DFT results

| compound | system | theory | remark | transition level above valence band of Si0.25Ge0.75 (0/-1) [eV] |
|---|---|---|---|---|
| Ge dangling bond (backed by two Si and one Ge) with B in place of the Ge near the interface of SiO2 on relaxed Si0.25Ge0.75(001) | 1.4 Å from interface 1 on the Si0.25Ge0.75 side | r²SCAN | one site in one model; the same calculation in HSE06 missed its lab check | 0.41 |